Simulation summary

At the DFT-PBEsol level, Cl at a vacancy of Cu near Cu on Al's site in Cu₂Al₃ (space group P3̄m1) (replacing one 1a Al atom) (remark: not checked against measurements) shows a formation energy relative to that of off-center Cl on Al's site, at the 1a Al site of -0.27 eV.